Calculated properties

Ir (space group #225), relaxed [100] tensile loading at a fixed hydrostatic pressure of −2 GPa, stress and strain measured from equilibrium at that pressure by RPBE (remark: past the first instability in r2SCAN) => σ_true at 12.5% tensile strain 38.2 GPa, σ_true at 15% tensile strain 41.0 GPa, σ_true at 17.5% tensile strain 42.7 GPa, σ_true at 20% tensile strain 43.6 GPa, σ_true at 22.5% tensile strain 43.8 GPa, σ_true at 25% tensile strain 43.7 GPa
Si (space group #227), ordered Mg-for-Si substitution (1 per 16 Si sites), neutral Si₁₅Mg supercell, space group F4̄3m, uniaxial tension along [111], all other stress components relaxed by PBEsol (remark: the structure may change to another form before the highest stress) => σ_true at 17.5% tensile strain 14.3 GPa, σ_true at 18.8% tensile strain 13.7 GPa, σ_true at 20% tensile strain 14.5 GPa
niobium nitride NbN (space group #225), tensile loading in the [111] direction, uniaxial stress state by RPBE (remark: in r2SCAN the structure is unstable, or nearly so, even before it's strained) => σ_true at 15% tensile strain 24.1 GPa, σ_true at 17.5% tensile strain 30.5 GPa, σ_true at 20% tensile strain 37.5 GPa, σ_true at 22.5% tensile strain 44.8 GPa, σ_true at 25% tensile strain 52.1 GPa, σ_true at 27.5% tensile strain 58.8 GPa
cobalt silicide CoSi₂ (space group #225), fluorite phase, constant 2 GPa hydrostatic tensile prestress, uniaxial tension along [111] with all other stresses relaxed, stress and strain measured from the prestressed state by PBEsol (remark: past the first instability in r2SCAN) => σ_true at 25% tensile strain 31.3 GPa, σ_true at 27.5% tensile strain 32.6 GPa, σ_true at 30% tensile strain 32.9 GPa, σ_true at 32.5% tensile strain 32.5 GPa, σ_true at 35% tensile strain 31.3 GPa